Calculations on Mg-doped wurtzite ZnO with Mg on 66.7% of cation sites ((0001) film, ε_xx = ε_yy = -2%, single SQS cell (Mg32Zn16O48)) with LDA (remark: the same calculation in r2SCAN+rVV10 missed its lab check) yield an optical dielectric constant normal to the c-axis of 3.40 and an optical dielectric constant along the c-axis of 3.50.
Calculations on the reaction Si2H6* → 2 SiH3* on Si-terminated C54-TiSi2(111) precovered with 8.8 Si per nm² (slab cell with a surface area of 1.36 nm²) with harmonic transition-state theory on optB88-vdW//rev-vdW-DF2 (remark: the same calculation in rev-vdW-DF2 missed its lab check on clean surfaces' barriers) yield a decadic logarithm of the forward rate coefficient in s⁻¹ at 200 °C of 1.6, a decadic logarithm of the forward rate coefficient in s⁻¹ at 300 °C of 3.4, a decadic logarithm of the forward rate coefficient in s⁻¹ at 400 °C of 4.7, a common logarithm of the rate constant of the back reaction in s⁻¹ per site, at 300 °C and unit coverages of -3.3 and a common logarithm of the reaction probability per molecule striking the surface from the gas at 300 °C of -8.1.
Calculations on an O atom (neighbours In at 2.09 Å (which has 5 O), In at 2.18 Å (5 O), In at 2.27 Å (5 O), In at 2.41 Å (5 O); 2.61 Å from the defect) at an O vacancy (charge 0; the missing O was bonded to 2 In and 1 Ga; nearest metals In at 1.6 Å, In at 1.8 Å, Ga at 2.8 Å, In at 3.2 Å and In at 3.9 Å) in amorphous In-Ga-Zn oxide (In:Ga:Zn = 4:1:1) with r²SCAN (remark: such values missed their lab check; a learned potential made the glass; includes a lasting rearrangement of the glass) yield a NQCC C_Q for ¹⁷O of 2.51 MHz and a quadrupolar asymmetry parameter η_Q of 0.84.
With r2SCAN with half a core hole, we obtain for an O atom (neighbours Zn at 1.88 Å (which has 4 O), Ga at 1.93 Å (5 O), Zn at 1.93 Å (4 O)) in amorphous InGaZnO4 quenched at 3 K/ps (quenched structure 3, no defects, broadening of 1 eV, energy axis shifted so the ZnO peak matches experiment) (remark: such values missed their lab check; a learned potential made the glass) a rising-edge energy at 0.25 Mb in the O K-edge absorption spectrum of 531.85 eV, a spectral centroid E_c of the oxygen K-edge absorption in the range 528 to 548 eV of 539.39 eV, an E_peak (O K-edge XAS, peak 1 of 3) of 534.5 eV, an energy of the 2nd of 3 maxima in the oxygen K-edge X-ray absorption spectrum of 540.8 eV and an oxygen K-edge NEXAFS peak position (3rd peak out of 3) of 545.3 eV.
Calculations on a surface Ru atom (bonded to 9 Ru, and to O of the adsorbate; level with the adsorbate-free surface's top heavy atom) beside intact adsorbed MeOH on bare Ru(0001) (coverage 0.99 per nm²) with RPBE ΔSCF on r2SCAN+rVV10 geometries yield an E_B(Ru 3d5/2) (E_F = 0, calibrated to one experimental line) of 279.83 eV and a Ru 3d5/2 core-level shift with respect to the substrate line of -0.17 eV.
With r2SCAN on r2SCAN+rVV10 geometries, we obtain for a C atom (bonded to 2 H and C, and to 3 W of the surface) of intact adsorbed (2,4-dimethylpentadienyl)(ethylcyclopentadienyl)ruthenium on bare (110)-oriented tungsten surface (adsorption density 0.88 nm⁻²) (remark: partly dissociated, with a bond stretched by over 18%) a Bader atomic charge q(C) in the electronic ground state of -0.52 e, a Bader charge on C in the core-hole state, including the charge of the hole of -1.24 e and an adsorbate Bader electron gain in the core-hole state (overstates charge transfer) of 0.78.
With ωB97M-V with measured sublimation enthalpies, we obtain for the reaction Mo(N(CH3)2)4(g) + 3 CH3CH2OH(g) → Mo(s) + HN(CH3)2(g) + 3 CH3CHO(g) + 3/2 C2H2(g) + 3 HCN(g) + 17/2 H2(g) (remark: this method missed its lab check) a ΔH_298K for the reaction of 8.75 eV.
With DD-PBE0 on HSE06 geometries, we obtain for a P_O center in alpha-quartz SiO2 [P3_221, no. 154] (charge 0, spin 1/2, about C1 symmetry, nucleus: P with 2 Si at 2.16 to 2.17 Å, part of the defect and with the most spin) (remark: the isotropic part lacks core polarization) an isotropic hfcc a(³¹P) of 160 MHz and a ³¹P anisotropic hyperfine coupling constant b (A∥ = a + 2b) of 284 MHz.
With PBE0-D3(BJ)//ωB97X-D3(BJ), we obtain for the gas-phase ligand-exchange reaction Ga(C2H5)3 + Si2H6 → GaH(C2H5)2 + CH3CH2SiH2SiH3 (remark: not checked against measurements) a 298 K reaction enthalpy of -13.0 kJ mol⁻¹.
Calculations on an O atom (bonded to 2 In, 1 Ga and 1 Zn; 2.73 Å from the defect) at an O vacancy (charge +2; the missing O was bonded to 1 In and 2 Ga; nearest metals Ga at 2.0 Å, In at 2.1 Å, Ga at 2.3 Å, Zn at 2.7 Å and In at 3.4 Å) in amorphous In-Ga-Zn oxide (In:Ga:Zn = 3:1:1) with HSE06 on r2SCAN geometries (remark: such values missed their lab check; a learned potential made the glass) yield a NQCC C_Q for ¹⁷O of -3.78 MHz.
With HSE06 on r2SCAN+rVV10 geometries, we obtain for the La_Hf point defect in Pca21-HfO2, located at the 90° domain wall (head-to-tail configuration, wall plane (011)) (twin variants related by b↔c under (a,c,b), charge q = -1, defect site (0.5, 0.5, 0) referred to the nonpolar parent cell, one defect for every 74 Å² of wall) (remark: not checked against measurements; the two domains differ here, though by symmetry they shouldn't; the periodic cell distorts the wall's potential step; uncorrected for its images' field, which can attract the wall) an abs(ΔE) between the two domains of 0.072 eV.
Calculations on the MnI + CO dissociation channel of the isolated MnI(CO) molecule with PBE0-D3(BJ)//ωB97X-D3(BJ) (remark: not checked against measurements) yield a D_0 of 0.76 eV.